First-principles data

With DLPNO-CCSD(T)/CBS//B3LYP-D4 plus ωB97M-V/SMD solvation, we obtain for the aqueous cleavage of the Si-O bond of Si(OH)3-OSiH3 (a cluster model of SiO2) by two HF (3 further explicit waters, etchant at 1 mol/L, its parts already together, associative path) (remark: this method missed its lab check) a Gibbs energy of the reactant complex relative to the separated reactants (25 °C) of 29.6 kJ/mol, a Gibbs energy of the first transition state relative to the separated reactants (Si-F forms and H transfer, 25 °C) of 66.6 kJ/mol, a Gibbs energy of the first intermediate relative to the separated reactants (adduct, 25 °C) of 50.7 kJ/mol, a Gibbs energy of the second transition state relative to the separated reactants (3 H transfers, 25 °C) of 59.2 kJ/mol, a Gibbs energy of the second intermediate relative to the separated reactants (adduct, 25 °C) of 44.8 kJ/mol and a Gibbs energy of the product complex relative to the separated reactants (25 °C) of 11.2 kJ/mol.
Calculations on the reaction Hf(HCOO)4* → Hf vacancy + Hf(HCOO)4(g) at a top Hf atom (originally bonded to 5 F and 1 O) on amorphous HfO2 with 6.7 F per nm² (1.19 nm² cell) with HSE06-D3(BJ)//r²SCAN+rVV10 (remark: not checked against measurements; a state may be metastable; one patch of a glass that a learned potential made; the surface is metastable, as it has a lower form) yield a desorption energy of the etch product of 5.30 eV.
Calculations on the reaction SiH* → H* + Si* on Ru(0001) precovered with 11.8 F per nm² (1.02 nm² cell) with harmonic transition-state theory on optB88-vdW//rev-vdW-DF2 (remark: the same calculation in rev-vdW-DF2 missed its lab check on clean surfaces' barriers; only an estimate, as no saddle converged) yield a log10 of the backward rate constant in s⁻¹ (300 °C, per site at unit coverages) of 9.9.
With r2SCAN, we obtain for an O atom (bonded to 1 In, 1 Ga and 1 Zn; 3.59 Å from the defect) at interstitial H (charge +1; as a hydroxyl; nearest metals Ga at 2.3 Å, Zn at 2.5 Å, Zn at 2.6 Å, Ga at 2.6 Å and Zn at 2.8 Å) in amorphous InGaZnO4 cooled from the melt at 270 K/ps (remark: such values missed their lab check; a learned potential made the glass; includes a lasting rearrangement of the glass) a quadrupole coupling C_Q of ¹⁷O of 5.00 MHz and a field-gradient asymmetry η of 0.53.
With PBEsol, we obtain for diffusion of gallium-site aluminum via gallium vacancies in zinc-blende gallium monoarsenide (space group F-43m, #216) (path: the lowest for long-range travel, charge -3) (remark: a rival form or path lies close; the same calculation in r2SCAN missed its lab check) a lowest principal value of the saddle's elastic dipole less the ground state's orientation average (positive if it expands the crystal) of -3.1 eV, a middle principal value of the saddle's elastic dipole less the ground state's orientation average (positive if it expands the crystal) of 0.3 eV and a highest principal value of the saddle's elastic dipole less the ground state's orientation average (positive if it expands the crystal) of 4.7 eV.
With HISS, we obtain for As_O in low quartz (silicon(IV) oxide) (total magnetization (μB): 1 for q = +2, 0 for q = +1, metastable minimum for q = +1) (remark: it has rearranged away from the named sites; a lower state was found; such values missed their lab check) a vertical emission energy if radiative (electron capture at charge +2) of 4.00 eV, a vertical photoionization energy (electron release from charge +1) of 6.08 eV, a vertical emission energy if radiative (hole capture at charge +1) of 2.90 eV and a vertical photoionization energy (hole release from charge +2) of 4.97 eV.
Calculations on an O vacancy in amorphous Ga2O3 (mean over O sites bonded to 3 Ga) with r2SCAN (remark: a learned potential made the glass; not checked against measurements) yield an energy relative to the average O site (charge +2) of 0.04 eV.
Calculations on the reaction [C5H7O2]* + HfCp(NMe2)3 → NMe2* + [C5H7O2]Hf(C5H5)(NMe2)2 (HfCp(NMe2)3 = (cyclopentadienyl)tris(dimethylamido)hafnium) at a full inhibitor layer of acetylacetone (enol) (bound by Hacac + NH2* → C5H7O2* + NH3; 3.4 per nm²), less one molecule per cell, on amorphous Si3N4 with 4.3×10¹⁴ cm⁻² NH2 and 4.3×10¹⁴ cm⁻² NH (surface cell area 1.16 nm², p = 10 Pa) with transition-state theory on rev-vdW-DF2//r²SCAN+rVV10 (remark: not checked against measurements; from a constrained structure, not a true saddle; its edge-sharing tetrahedra may be unusually reactive; one patch of a glass that a learned potential made; the slab has a lower form; with estimated vibrations) yield a log10 of the rate constant of the reaction from the adsorbed state in s⁻¹ (250 °C) of -31.2.
With r²SCAN+rVV10, we obtain for the reaction [C6H17N2Si]* + Mo(C6H6)2 → [C6H17N2Si]Mo(C6H6)* + C6H6 at a full inhibitor layer of bis(dimethylamino)dimethylsilane (bound by SiMe2(NMe2)2 → SiC6H17N2* + ½ H2; 2.0 per nm²) on clean (110) surface of molybdenum (1.54 nm² periodic slab model) (remark: not checked against measurements; a structure isn't fully relaxed) a reaction energy (from the separated reactants to the separated products) of 2.27 eV.
Calculations on EtCp-covered Rh(211) (periodic surface cell of 1.07 square nanometres) with RPBE//rev-vdW-DF2 (remark: not checked against measurements) yield a mean formation energy per adsorbate (0.9 per nm², against CH4(g) and H2(g)) of 6.85 eV, a mean formation energy per adsorbate (1.9 per nm², against CH4(g) and H2(g)) of 6.98 eV, a mean formation energy per adsorbate (2.8 per nm², against CH4(g) and H2(g)) of 7.59 eV and a mean formation energy per adsorbate (3.7 per nm², against CH4(g) and H2(g)) of 8.23 eV.
Calculations on the gas-phase dissociation B(OMe)2 → B(OMe) + OCH3 with r²SCAN-D4//ωB97X-D3(BJ) (remark: not checked against measurements) yield a bond dissociation energy at 0 K of 3.77 eV.
Calculations on Ir interstitial in a-Mo2C (atom relaxed after insertion at the largest voids, unweighted mean over sites) with r2SCAN (remark: this method missed its lab check; a learned potential made the glass; other atoms move most in some hops; single hops understate the barrier to diffusion) yield a barrier of the easiest single hop of 2.19 eV and a solution energy at the easiest hop's saddle (against bulk Ir) of 3.00 eV.